Compound; Case; Method; Remark; Result
Si(111), with one H on each top Si atom, after replacing 7.8 H per nm² by Br; 1.15 nm² cell; HSE06//r2SCAN+rVV10; r2SCAN+rVV10 missed its lab check on level shifts; "highest occupied state of the slab relative to the vacuum level -5.88 eV; CBM of the slab vs. vacuum -4.29 eV"
a-SiO2 (4.1 OH/nm²); inhibitor layer of pyrrole (bound by pyrrole + OH* → C4H4N* + H2O), A = 1.45 nm², θ = 0.7 molecules nm⁻²; r2SCAN+rVV10; "one patch of a glass that a learned potential made; the slab has a lower form; this layer may not form"; "slab HOMO energy vs. vacuum -6.21 eV; LUMO energy of the slab relative to the vacuum level -2.11 eV"